CoAl in Pm-3m, interstitial Cl, most stable site, Cl next to 4 Co and 2 Al, Cl taken from Cl2 gas | DFT (r2SCAN) (remark: not checked against measurements; run without spin, though r2SCAN would give the crystal moments; the small cell strains the interstitial, raising its energy) | solution energy E_sol excluding zero-point energy: 7.70 eV | solution energy E_sol including zero-point energy: 7.76 eV
aqueous [HfF4(OH)2]²⁻ ion, singlet octahedral complex | ωB97M-V/SMD//B3LYP-D4 with 12 explicit outer waters | total IAO charge on the outer water molecules: -0.46 e
CoCl2 + PH3⁺ product channel in the gas-phase dissociation of CoCl2(PH3)⁺ | ωB97M-V//ωB97X-D3(BJ) (remark: not checked against measurements; a ground state's spin is unsure) | ΔE_diss(0 K): 1.12 eV
ligand loss from adsorbed Al(N(CH3)2) yielding one Al adatom and adsorbed N(CH3)2 on Al-terminated Al3Ta(110) | rev-vdW-DF2 (remark: this method puts whole depositions too far uphill) | reaction energy at infinite separation of the adsorbed species: -0.36 eV
polar orthorhombic (Pca21) Hf0.5Zr0.5O2 with La on 6.25% of the cation sites and compensating vacancies on 1.56% of the O sites, (001) epitaxial film, biaxial strain of -2%, alloy modelled by one Hf15Zr15La2O63 SQS, spatially uniform switching by oxygen transit through the metal planes, via Pbcm | DFT (r2SCAN) (remark: not checked against measurements) | barrier height for polarization switching: 136.1 meV per formula unit | ΔE between final and initial polarization states, E_final − E_initial, with dopants kept on their original sites: 4.7 meV per formula unit | Psp (half the switching charge along c): 65.0 μC cm⁻²
amorphous 4:2:3 indium-gallium-zinc oxide, O atom (bonded to 2 In, 1 Ga and 1 Zn; 2.64 Å from the defect) at an O vacancy (charge +2; the missing O was bonded to 2 In, 1 Ga and 1 Zn; nearest metals Zn at 2.0 Å, In at 2.2 Å, Ga at 2.3 Å, In at 2.6 Å and Zn at 3.1 Å) | DFT (r2SCAN) (remark: not checked against measurements; a learned potential made the glass; without the cell's charged background, about 0.2 eV higher per unit of positive charge; with the core hole its sign may differ) | O 1s XPS binding energy shift (initial-state approximation) referenced to the mean of all O sites in the defect-free film: 0.36 eV | defect-induced initial-state shift in the O 1s binding energy of the same atom: 0.11 eV
isolated As⁰–Os⁰ atom pair, lowest electronic state found, relative to the separated-atom limit | scalar-relativistic LDA (remark: not checked against measurements) | interaction energy ΔE_int at 0.35 Å: 8590.7 eV | interaction energy ΔE_int at 0.4 Å: 5859.9 eV | interaction energy ΔE_int at 0.45 Å: 4128.8 eV | interaction energy ΔE_int at 0.5 Å: 2959.4 eV | interaction energy ΔE_int at 0.6 Å: 1543.7 eV | interaction energy ΔE_int at 0.7 Å: 852.1 eV
atomic F adsorbed on the clean GaAs(110) surface, coverage of 0.74 nm⁻² | ωB97M-V//r²SCAN+rVV10 (remark: the same calculation in r2SCAN+rVV10 missed its lab check) | adsorbate binding energy Eb (more negative = stronger binding): -3.60 eV | E(adsorbate/surface) − E(surface) − ½E(F2): -2.78 eV
deposition of solid Ru from gaseous Ru(CH2CHCHCH2)(CO)3 and NH3 by Ru(CH2CHCHCH2)(CO)3 + 4 NH3 → Ru + 4 HCN + 3 CO + 7 H2, with all other species gaseous | RPBE//rev-vdW-DF2 (remark: this method missed its lab check, putting depositions too far uphill) | electronic energy change of the reaction, ΔE: 10.17 eV | free energy change of the reaction at 200 °C, 1 bar of each gas: 2.64 eV | free energy change of the reaction at 300 °C, 1 bar of each gas: 1.43 eV | free energy change of the reaction at 400 °C, 1 bar of each gas: 0.21 eV
isolated P⁰–Ca⁰ atom pair, lowest electronic state found, relative to the separated-atom limit | scalar-relativistic CCSD(T) (remark: not checked against measurements) | interaction energy ΔE_int at 1 Å: 82.11 eV | interaction energy ΔE_int at 1.1 Å: 52.66 eV | interaction energy ΔE_int at 1.2 Å: 34.34 eV | interaction energy ΔE_int at 1.3 Å: 22.93 eV | interaction energy ΔE_int at 1.4 Å: 15.70 eV | interaction energy ΔE_int at 1.5 Å: 10.97 eV
substitutional Rh on the Nb site in amorphous NbN, mean of the per-site values | PBEsol on r²SCAN geometries (remark: not checked against measurements; a learned potential made the glass) | substitution energy relative to bulk Rh and bulk Nb: 2.31 eV
L12 Al3Sc(111) / 7 atomic planes of N-terminated rock-salt TiN(111) / L12 Al3Sc(111) junction, bottom to top, 1:4:1 surface-cell matching, strain up to 2.3%, close-packed rows parallel, leads aligned | DFT (r2SCAN) (remark: an idealized interface) | TiN/Al3Sc interfacial spacing (Al3Sc on top): 1.14 Å | shortest interfacial N-Al distance, TiN to top Al3Sc: 1.99 Å | shortest interfacial N-Sc distance, TiN to top Al3Sc: 2.17 Å | shortest interfacial Ti-Al distance, TiN to top Al3Sc: 2.95 Å | shortest interfacial Ti-Sc distance, TiN to top Al3Sc: 3.09 Å
gas-phase reaction ZnCl(iPr-amd) → ZnCl + iPr-amd, iPr-amd: N,N'-diisopropylacetamidinato | PBE0-D3(BJ) (remark: not checked against measurements) | bond dissociation enthalpy, ΔH_298: 354.5 kJ mol⁻¹ | entropy of reaction at 298 K and 1 bar: 173 J/(mol K)
the reaction CH3NH2* → CH3* + NH2* on Ru/Si-terminated CsCl-type RuSi(110) | harmonic transition-state theory on optB88-vdW//rev-vdW-DF2 (remark: the same calculation in rev-vdW-DF2 missed its lab check on barriers) | decadic logarithm of the forward rate coefficient in s⁻¹ at 200 °C: -10.2 | decadic logarithm of the forward rate coefficient in s⁻¹ at 300 °C: -6.2 | decadic logarithm of the forward rate coefficient in s⁻¹ at 400 °C: -3.3 | log10 of the reverse rate constant in s⁻¹ at 300 °C, per site at unit coverages: -4.1 | log10 of the reactive sticking probability at 300 °C: -13.5
gaseous VCl4, name: vanadium tetrachloride | ωB97X-D3(BJ) | Hirshfeld charge of the vanadium atom: 0.34 e | per-atom Cl Hirshfeld charge: -0.09 e | Hirshfeld atomic spin population of vanadium: 0.93 | integrated spin density on each Cl atom (Hirshfeld partitioning): 0.02
nickel monosilicide (NiSi) in Pnma, No. 62, MnP structure with b < a < c, under uniaxial tensile stress in the [100] direction | DFT (r2SCAN) (remark: past the peak, where the crystal may have given way) | lateral strain normal to both the tensile axis and [010] at 4.4% elongation: 1.2 %
Re(0001) + 3.8 F nm⁻² (terrace), etch step *ReF5 + *F → ReF6(g) (the Re is an adatom, and takes F from the terrace), 1.05 nm² surface cell | r²SCAN+rVV10 (remark: not checked against measurements; a higher saddle may lie on the way; the open-shell product is less sure) | Ea,overall (largest rise from any state to a later one, incl. desorption): 3.69 eV
dissociative ionization of gaseous RhH2F into RhH2 + F⁺ + 2 e⁻ by electron impact | B2GP-PLYP-D3(BJ)//ωB97X-D3(BJ) (remark: not checked against measurements; a species has a lower, rearranged form) | 0 K thermochemical threshold energy: 20.98 eV
Ga_Zn substitutional defect at the 180° DW on (10-10) in wz-ZnO, inversion boundary IDB* with zigzag structure, defect with q = +1, periodic wall area 101 Å² per defect, wall moved without bending | HSE06 on r²SCAN+rVV10 geometries (remark: not checked against measurements; uncorrected for its images' field, which can attract the wall) | barrier to the wall stepping through the defect in the more favourable direction: 1.416 eV | Ea for the wall step through the defect, harder direction: 1.550 eV | overall energy barrier for the domain wall to pass the defect, easier direction: 1.563 eV | overall activation energy for the domain wall to cross the defect, harder direction: 1.579 eV
zinc-blende CdTe in F-43m, Cu on Cd's site | DD-RSH-CAM (remark: a further charge may be stable; this method missed its lab check) | most positive stable charge: 0.00 e | lowest charge state that is stable: -1 e
amorphous 2:2:1 indium-gallium-zinc oxide, O atom (bonded to 1 In and 2 Ga at 1.83 to 2.26 Å), pristine, quenched model 2 | LAK on r²SCAN geometries (remark: such values missed their lab check; a learned potential made the glass) | ¹⁷O quadrupole coupling C_Q (eQV_zz/h): 5.49 MHz
dissociation of adsorbed CH2CHCCH into adsorbed CH2CHCC and an adsorbed H atom on Si-terminated PtSi(011) (axes b < a < c) | harmonic transition-state theory on optB88-vdW//rev-vdW-DF2 (remark: the same calculation in rev-vdW-DF2 missed its lab check on barriers; the surface itself rearranges) | log10 of the reverse rate constant in s⁻¹ at 300 °C, per site at unit coverages: 2.1
gaseous InMe3(py)⁺, doublet, cation of: trimethyl(pyridine)indium | ωB97X-D3(BJ) | shortest centre–ligand In–C bond distance: 2.113 Å | longest In–C distance from the central atom to a ligand: 2.618 Å | In–N interatomic distance: 2.271 Å | θ_min(C–In–C): 96 deg | largest angle subtended at In by two C atoms: 151 deg | C-In-N bond angle (min.): 91 deg
a free-standing (110) film of 6 cation layers cut from tetragonal (P42/nmc) Hf0.5Zr0.5O2, indexed on a 3.6 × 3.6 × 5.2 Å cell, Hf and Zr in alternate planes, with 1 H2O taken up on each face per 26 Å² cell | PBEsol on r²SCAN+rVV10 geometries (remark: not checked against measurements) | relative energy of the parent bulk polymorph, referenced to bulk monoclinic P21/c: 106.6 meV per cation
diamond cubic Si in Fd-3m, interstitial Sc, charge 0, spin 3/2, about Td symmetry, nucleus: Si with 4 Si at 2.35 to 2.36 Å, 5.96 Å from the atom with the most spin, mean of 12 alike | hybrid DFT (HSE06) (remark: the ground state is unsure; sensitive to the k-mesh; the isotropic part lacks core polarization) | smallest-magnitude principal value of the ²⁹Si hyperfine tensor: -5.44 MHz | ²⁹Si hyperfine parameter A2 (principal values ordered by magnitude): -5.50 MHz | largest-magnitude principal component of A(²⁹Si): -6.00 MHz
wurtzite AlN with Ca on 8.33% of the cation sites and Si on 8.33% of the cation sites, stress-free, one quasi-random Al40Ca4Si4N48 cell | r²SCAN+rVV10 (remark: the same calculation in HSE06 missed its lab check) | calculated band gap Eg (counting any defect levels): 3.60 eV
vapor-phase ligand metathesis of HfCl4 with Al(C2H5)3 giving Hf(C2H5)Cl3 and Al(C2H5)2Cl | PBE0-D3(BJ)//ωB97X-D3(BJ) (remark: not checked against measurements) | molar reaction enthalpy ΔrH at T = 298 K: 6.8 kJ mol⁻¹
Al(CH3CH(CH2)CH3)2(N(CH3)2) adsorbed on Al-terminated γ-TiAl(110) | detailed balance with unit sticking on rev-vdW-DF2 (remark: this method missed its lab check on binding energies) | common logarithm of the desorption rate coefficient k_des in s⁻¹ at 200 °C: 0.6 | common logarithm of the desorption rate coefficient k_des in s⁻¹ at 300 °C: 4.0 | common logarithm of the desorption rate coefficient k_des in s⁻¹ at 400 °C: 6.3
gaseous Pb(OH)3⁺, singlet, cation of: trihydroxolead | ωB97X-D3(BJ) | Hirshfeld charge of the lead atom: 1.13 e | q_Hirshfeld per OH ligand: -0.04 e
bare W(110) versus amorphous SiO2 with 4.1 OH per nm², initial uptake of (cyclopentadienyl)tris(dimethylamido)hafnium after the inhibitor trimethoxy(phenyl)silane (100 Pa; a full layer wherever it stays), precursor at 10 Pa | transition-state theory on rev-vdW-DF2//r²SCAN+rVV10 (no better than guessing on published processes) (remark: this method missed its lab check on sticking probabilities; first steps on ideal surfaces, not a film's selectivity; one patch of a glass that a learned potential made; the slab has a lower form; this approach missed its lab check on selectivity; uptake on W(110) is rough) | log10 of the relative uptake rate on W(110) versus SiO2 at 150 °C: -8.5 | log10 of the relative uptake rate on W(110) versus SiO2 at 250 °C: -9.0 | log10 of the relative uptake rate on W(110) versus SiO2 at 350 °C: -9.3
P_W defect 1.2 Å beneath the Si-terminated surface of tetragonal WSi2(112), P does not stay on-site when relaxed | RPBE on rescaled rev-vdW-DF2 geometries (remark: the same calculation in rev-vdW-DF2 missed its lab check on pure metals) | E_subst for P replacing W, with μ(P) = E(PH3, gas) − (3/2)E(H2, gas) and μ(W) = E(solid W) per atom: 1.90 eV | solute segregation energy (zero at the corresponding site 5.1 Å deep, negative where this site is more stable): -2.15 eV
the gas-phase dissociative ionization e⁻ + Se(OMe) → Se + OCH3⁺ (rearranged) + 2 e⁻ | CCSD(T)//ωB97X-D3(BJ) (remark: not checked against measurements) | 0 K thermochemical threshold energy: 9.51 eV